Computed values

K6Cu6AlF21 (R-3) | r²SCAN | density 3.89 g/cc | decomposition energy (negative if stable) 14 meV/atom | crystal binding energy relative to isolated atoms 4.04 eV/atom